Q: What does r2SCAN give for trigonal Au₂In₃Rb (P3̄m1)?
A: The bulk modulus is 32 GPa.